formula & space group & case & theory & remark & A_iso(²⁹Si) [MHz] & ²⁹Si dipolar hyperfine coupling T (A∥ = a_iso + 2T) [MHz] \\
\hline
diamond cubic Si & Fd-3m & Ga-Zn pair (Ga(Si)–Zn(Si)), charge 0, spin 1/2, about Cs symmetry, nucleus: Si with 4 Si at 2.36 to 2.37 Å, 3.82 Å from the atom with the most spin, mean of 2 alike & hybrid DFT (HSE06) & probably depends on the cell's size; the isotropic part lacks core polarization & -5.50 & -3.01 \\
low quartz (SiO2) & - & O vacancy defect (Vac(O)), charge +1, spin 1/2, about C1 symmetry, nucleus: Si with 4 O at 1.58 to 1.82 Å, part of the defect, 4.45 Å from the atom with the most spin & hybrid DFT (HSE06) & this charge is never the stable one; the isotropic part lacks core polarization & 0.11 & -0.27 \\
beta-Si3N4 & P63/m & Al on Si's site next to a vacancy of N, charge +1, spin 1/2, on the N site with 3 Si at a mean 1.73 Å, about Cs symmetry, nucleus: Si with 4 N at 1.72 to 1.76 Å, 2.97 Å from the atom with the most spin, mean of 2 alike & hybrid DFT (HSE06) & this charge is never the stable one; the isotropic part lacks core polarization & -6.88 & -0.46 \\
sinoite (Si2N2O) & - & O-vacancy pair (O(N)–Vac(N)), charge +1, spin 1/2, about C1 symmetry, nucleus: Si with 1 O at 1.63 Å and 1 N at 1.74 Å, 2.56 Å from the atom with the most spin & r2SCAN on HSE06 geometries & this charge is never the stable one; the isotropic part lacks core polarization & 16.8 & -27.0 \\
4H-SiC & - & P-H pair (P(C)–H(i)), 4H polytype, charge +1, spin 1/2, on the hexagonal site of C, about Cs symmetry, nucleus: Si with 4 C at 1.87 to 1.89 Å, 4.08 Å from the atom with the most spin, mean of 2 alike & r2SCAN on HSE06 geometries & this charge is never the stable one; the isotropic part lacks core polarization & -17.5 & -1.72 \\
zinc blende SiGe & F-43m & Si self-interstitial (Si(i)), an ordered alloy, charge -1, spin 1/2, about C1 symmetry, nucleus: Si with 4 Ge at 2.40 to 2.41 Å, 2.96 Å from the atom with the most spin, mean of 2 alike & PBEsol on HSE06 geometries & the state is in doubt; probably depends on the cell's size; the isotropic part lacks core polarization & -80.1 & -1.65 \\